## gas-phase reaction cyclo[C(CH3)CH2CH2CH2CH2CH] → cyclo[C(CH3)CHCH2CH2CH2CH] + H
a collision-limit estimate on ωB97M(2)//PBE0-D3(BJ) with Lindemann falloff results
remark: not checked against measurements
log10(k_max / s⁻¹) at 300 °C in 100 Pa N2, with k_max an upper bound on the rate constant: -15.1

## gas-phase reaction MoCp(CO)2(NO) → Mo(CO)2(NO) + Cp
a collision-limit estimate on CCSD(T)//PBE0-D3(BJ) with Lindemann falloff results
remark: not checked against measurements; a large T1 diagnostic; the program warned about an electronic state
log10(k_max / s⁻¹) at 300 °C in 100 Pa N2, with k_max an upper bound on the rate constant: -28.1

## gas-phase reaction CHCCHCCHCHO → CHCCCCHCHO + H
a collision-limit estimate on CCSD(T)//PBE0-D3(BJ) with Lindemann falloff results
remark: not checked against measurements
log10(k_max / s⁻¹) at 300 °C in 100 Pa N2, with k_max an upper bound on the rate constant: -14.5

## gas-phase reaction vtms → Si(CH3)2(CHCH2) + CH3, vtms: vinyltrimethylsilane, SiC5H12
a collision-limit estimate on ωB97M(2)//PBE0-D3(BJ) with Lindemann falloff results
remark: not checked against measurements
log10(k_max / s⁻¹) at 300 °C in 100 Pa N2, with k_max an upper bound on the rate constant: -16.3

## gas-phase reaction cyclo[C(CH3)(SiH3)CHCHCHCH] → MeCp + SiH3
a collision-limit estimate on PBE0-D3(BJ) with Lindemann falloff results
remark: not checked against measurements
log10(k_max / s⁻¹) at 300 °C in 100 Pa N2, with k_max an upper bound on the rate constant: -4.6

## gas-phase reaction Al(N(CH3)2)2Cp → Al(N(CH3)2)Cp + N(CH3)2
a collision-limit estimate on PBE0-D3(BJ) with Lindemann falloff results
remark: not checked against measurements
log10(k_max / s⁻¹) at 300 °C in 100 Pa N2, with k_max an upper bound on the rate constant: -10.2

## gas-phase reaction WO2F → WO2 + F
a collision-limit estimate on PBE0-D3(BJ) with Lindemann falloff results
remark: not checked against measurements
log10(k_max / s⁻¹) at 300 °C in 100 Pa N2, with k_max an upper bound on the rate constant: -40.4

## gas-phase reaction Cu(Me-amd) → CuH + CH3NC(CH3)NCH2, Me-amd: N,N'-dimethylacetamidinate
transition-state theory on PBE0-D3(BJ) with Lindemann falloff results
remark: the same calculation in ωB97M-V missed its lab check on main-group rates; the saddle lies below the separated products
log10(k_max / s⁻¹) at 300 °C in 100 Pa N2, with k_max an upper bound on the rate constant: 2.1

## gas-phase reaction Al(CH3CH(CH2)CH3)2(EtCp) → Al(CH3CH(CH2)CH3)2 + EtCp
a collision-limit estimate on PBE0-D3(BJ) with Lindemann falloff results
remark: not checked against measurements
log10(k_max / s⁻¹) at 300 °C in 100 Pa N2, with k_max an upper bound on the rate constant: -8.7

## gas-phase reaction Al(CH3O)Cl2 → AlCl2 + CH3O
a collision-limit estimate on ωB97M(2)//PBE0-D3(BJ) with Lindemann falloff results
remark: not checked against measurements
log10(k_max / s⁻¹) at 300 °C in 100 Pa N2, with k_max an upper bound on the rate constant: -24.3

## gas-phase reaction SiBrI3 → SiI3 + Br
a collision-limit estimate on ωB97M-V//PBE0-D3(BJ) with Lindemann falloff results
remark: not checked against measurements
log10(k_max / s⁻¹) at 300 °C in 100 Pa N2, with k_max an upper bound on the rate constant: -14.9

## gas-phase reaction Br2 → 2 Br
a collision-limit estimate on CCSD(T)//PBE0-D3(BJ) with Lindemann falloff results
remark: not checked against measurements
log10(k_max / s⁻¹) at 300 °C in 100 Pa N2, with k_max an upper bound on the rate constant: -9.2